{"compound": "PdV₅", "space_group": "P4/mmm", "system": "+1.6% biaxial strain in the (001) plane", "method": "OFR2", "DOS near E_F (about ±0.2 eV) [states/eV per atom]": 1.103}
{"compound": "Cl₂O₆P₂Zr", "space_group": "P3̄m1", "method": "DFT-LDA", "theoretical direct gap E_g,dir [eV]": 4.240}
{"compound": "CdMg₂SnTe₄", "space_group": "C2/m", "method": "DFT (PBEsol)", "average distance from the Te site to its 6 nearest neighbors [Å]": 3.020}
{"compound": "FeCo8", "space_group": "I4/mmm", "method": "SOGGA", "DOS near E_F (about ±0.2 eV) [states/eV per atom]": 1.040, "spin polarization P close to the Fermi level [%]": -68.76, "maximum spin magnetic moment on a single atom [μ_B]": 2.541}
{"compound": "BrC₂CsN₂Pd", "space_group": "I4/mmm", "system": "at 8 GPa", "method": "HSE06 hybrid DFT", "volume [Å3/atom]": 20.5}
{"compound": "K₃MnO₄", "space_group": "I4̄2m", "method": "HSE06 hybrid DFT", "volume [Å3/atom]": 18.7}
{"compound": "FeMgMnV", "space_group": "P4/nmm", "method": "PET-OMat-S (machine-learned potential)", "relative energy vs. F4̄3m ordering [meV atom⁻¹]": -91.59}
{"compound": "Si5Ge6C", "space_group": "P3m1", "system": "+0.75% uniaxial strain along [0001]", "method": "SCAN", "theoretical VBM–CBM gap [eV]": 0.00}
{"compound": "Cd₂Hg₂S₃Se₃Zn₂", "space_group": "P1", "system": "P1 order with 50% unlike pairs", "method": "HSE06 hybrid DFT", "theoretical VBM–CBM gap [eV]": 1.17}
{"compound": "LiPd₂Sb", "space_group": "Fm3̄m", "system": "on the lattice of YPd2Sb", "method": "HSE06 hybrid DFT", "bulk modulus K [GPa]": 30}
{"compound": "Ru2Co3PtAl6", "space_group": "P4/mmm", "method": "MN15-L", "DOS near E_F (about ±0.4 eV) [states/eV per atom]": 0.422, "spin polarization P close to the Fermi level [%]": 6.46, "maximum spin magnetic moment on a single atom [μ_B]": 0.682}
{"compound": "NiSbSn", "space_group": "R3̄m", "system": "-1.5% biaxial strain in the (0001) plane", "method": "r2SCAN meta-GGA", "DOS near E_F (about ±0.2 eV) [states/eV per atom]": 0.504, "strain energy E_s [meV atom⁻¹]": 0.827, "mean in-plane normal stress in the tension-positive convention [GPa]": -0.348}
{"compound": "AuV₂", "space_group": "I4/mmm", "method": "r2SCAN meta-GGA", "volume [Å3/atom]": 14.6}
{"compound": "SSc₄Se₂Si", "space_group": "Cmmm", "method": "DFT (PBEsol)", "DOS near E_F (about ±0.4 eV) [states/eV per atom]": 0.393, "relative energy vs. I4/mmm ordering [meV atom⁻¹]": 13.63}
{"compound": "Ga₂NbTa₂", "space_group": "P4/mbm", "method": "HSE06 hybrid DFT", "volume [Å3/atom]": 16.5}
{"compound": "CrFeIr2", "space_group": "Pmmm", "method": "SevenNet-0 (machine-learned potential)", "remark": "doubtful: it relaxed to a cell whose proportions differ from the given one's by over 8%", "enthalpy of formation [eV/atom]": -0.20}